Computed values

Q: What does r²SCAN ΔSCF on r²SCAN+rVV10 geometries give for a surface Ti atom (bonded to H and 8 Si, and to B of the adsorbate; level with the adsorbate-free surface's top heavy atom) beside intact adsorbed BH3 on bare C54-TiSi2(001) (coverage 0.64 per nm²) (remark: its lab check passed, but had no case like this; the thin slab distorts; the surface is metastable, as it has a lower form; a bond of the surface opens)?
A: The core-level Ti 2p3/2 binding-energy shift (relative to the substrate's own line) is 0.62 eV, the initial-state part of the Ti 2p3/2 shift (relative to the substrate's own line) is 0.96 eV and the final-state (screening) part of the Ti 2p3/2 shift (relative to the substrate's own line) is -0.34 eV.

Task: estimate the RPBE ΔSCF on r²SCAN+rVV10 geometries result for a surface Ti atom (bonded to 5 N and H; 0.1 Å below the adsorbate-free surface's top heavy atom; one of 3 alike) beside the adsorbed product of the step SiH3(NSi2H6) → SiH3* + NSi2H6* on bare TiN(100) (coverage 0.86 per nm²) (remark: its lab check passed, but had no case like this; the program warned about the relaxation's electronic state; the product may have lower forms).
Answer: core-level Ti 2p3/2 binding-energy shift (relative to the substrate's own line) 0.01 eV

Task: estimate the HSE06 ΔSCF on r²SCAN+rVV10 geometries result for a surface Ti atom (bonded to 6 O; 1.5 Å below the adsorbate-free surface's top heavy atom) beside intact adsorbed BuPO3H2 on hydroxylated (001) face of anatase-phase TiO$_2$ bearing 4.7 terminal OH groups per square nanometer (0.78 nm⁻² coverage) (remark: its lab check passed, but had no case like this; the real surface's full reconstruction is left out; less sure for a transition metal in a compound).
Answer: core-level Ti 2p3/2 binding-energy shift (relative to the substrate's own line) -0.56 eV

Task: estimate the PBEsol ΔSCF on r²SCAN+rVV10 geometries result for a Ti atom (bonded to 4 Br, and to 3 O of the surface) of intact adsorbed TiBr4 on bare α-Al2O3(0001) (coverage 0.73 per nm²) (remark: not checked against measurements; partly dissociated, with a bond stretched by over 18%; less sure, as electrons probably drifted into a level that the hole pulls down; less sure for a transition metal in a compound).
Answer: core-level Ti 2p3/2 binding-energy shift (relative to Ti bonded to 4 Br in gaseous TiBr4) -1.12 eV

Task: estimate the RPBE ΔSCF on r²SCAN+rVV10 geometries result for a Ti atom (in Cl2Ti; bonded to 2 Cl, and to 3 Ta of the surface) of the adsorbed product of the step TiCl3* → TiCl2* + Cl* (earlier: TiCl4 dissociates at its bond to Cl) on bare Ta(110) surface (0.81 nm⁻² coverage) (remark: not checked against measurements; may be in another magnetic state; the product may have lower forms; less sure for a transition metal in a compound).
Answer: core-level Ti 2p3/2 binding-energy shift (relative to Ti bonded to 4 Cl in gaseous TiCl4, after adding the adsorbate-free surface's work function) -6.58 eV

Q: What does r²SCAN ΔSCF on r²SCAN+rVV10 geometries give for a Ti atom (bonded to 4 O, and to O of the surface) of intact adsorbed Ti(OMe)4 on OH- and H-passivated Si(100)-2×1 (one of each per dimer, OH lining one side of the row and H the other) (0.85 nm⁻² coverage) (remark: not checked against measurements; the surface is metastable, as it has a lower form; at best metastable, as a reacted form is lower; less sure, as electrons probably drifted into a level that the hole pulls down; less sure for a transition metal in a compound)?
A: The core-level Ti 2p3/2 binding-energy shift (relative to Ti bonded to 4 O in gaseous Ti(OMe)4) is -0.81 eV and the final-state (screening) part of the Ti 2p3/2 shift (relative to Ti bonded to 4 O in gaseous Ti(OMe)4) is -1.31 eV.